At the r²SCAN level, LaMg₂TaN₄ (Pmn2₁, #31) shows a refractive index for light polarized along the a axis of 2.397, a refractive index for polarisation parallel to the b-axis of 2.259 and a n (E ∥ c) of 2.329.
According to r2SCAN + spin-orbit coupling, rock salt BaTe (Fm-3m, #225) has a ratio of electrical conductivity to relaxation time at 900 K without doping of 0.00026 ×10¹⁸ per Ω m s.
At the r2SCAN+U level, Mn3Cr2Si3O12 (Ia-3d) (remark: without LO-TO splitting) shows a top zone-centre optical mode of 1013 cm⁻¹.
According to HSE06 + spin-orbit coupling, holes in Ca2LaAgSe4 (P2/m) has a thermopower S with 1e+18 carriers/cm³ at 300 K of 575 uV/K, a thermopower S with 1e+19 carriers/cm³ at 300 K of 379 uV/K, a thermopower S with 1e+20 carriers/cm³ at 300 K of 202 uV/K and a thermopower S with 1e+21 carriers/cm³ at 300 K of 100 uV/K.
According to r2SCAN+U, MgCr₂O₄ (Fd-3m, #227) has a phonon cutoff frequency of 716 cm⁻¹, a zone-center wavenumber νLO of the highest longitudinal mode of 716 cm⁻¹, an average phonon frequency ⟨ω⟩ of 423 cm⁻¹, a Debye temperature θD from the average phonon frequency of 811 K, a max. phononic bandgap width of 42 cm⁻¹ and a zero-point energy correction of 78.7 meV atom⁻¹.
According to r2SCAN+rVV10, H₃O₂ (C2/c, #15) has a F_vib(50 K) of 220 meV atom⁻¹, a F_vib(100 K) of 219 meV atom⁻¹, a F_vib(200 K) of 212 meV atom⁻¹, a F_vib(298 K) of 202 meV atom⁻¹, a F_vib(600 K) of 149 meV atom⁻¹ and a F_vib(1000 K) of 41 meV atom⁻¹.
At the r2SCAN + spin-orbit coupling level, p-type conduction in CdSnGeAsP (P1, #1) (remark: The undoped crystal's own electrons and holes change the coefficient by 10 μV/K or more up to 10²⁰ per cm³ at 300 K, up to 10²⁰ at 600 K and up to 10²⁰ at 900 K, and the second set's often at heavier doping and lower temperature too. Those values, of which some even have their sign reversed, hang on the overlap, and on giving electrons and holes the same relaxation time. r2SCAN can close a real gap. HSE06 gives these bands a gap of 0.04 eV) shows a thermopower S with 1e+18 carriers/cm³ at 900 K of -36 uV/K, a thermopower S with 1e+19 carriers/cm³ at 900 K of -30 uV/K, a thermopower S with 1e+20 carriers/cm³ at 900 K of 28 uV/K and a thermopower S with 1e+21 carriers/cm³ at 900 K of 86 uV/K.
At the r2SCAN+U and HSE06 level, Ba₂ZrVO₆ (I4/mmm, #139) shows an ε∞ of 4.96, a lattice contribution to the static dielectric constant of 73.7, a refr. index of 2.23, a Δn of 0.063, a sub-gap reflectivity R of 0.145 and an electronic part of the polarisability (αel) of 18.4 Å³ per formula unit.